InSn3O [Pm-3m], (001) plane strained biaxially by -2% by LDA -> mean density of states in a window of roughly ±0.2 eV centred on EF 0.414 states/eV per atom, mean biaxial stress (tension positive) -2.843 GPa
Pd5Hg [Cmmm] by HSE06 -> mean density of states in a window of roughly ±0.2 eV centred on EF 0.660 states/eV per atom